compound  case  method  remark  modulus of the in-plane polar displacement uIP (cations relative to anions, slab centre) [Å]
unsupported (001) nanosheet comprising 6 cationic layers of orthorhombic Pca21-ZrO2  polar axis along c, 1×2 supercell, 1 O²⁻ transferred from the negative to the positive surface per 53 Å²  r2SCAN+rVV10  not checked against measurements; it may have no barrier to the lower form; only metastable  0.020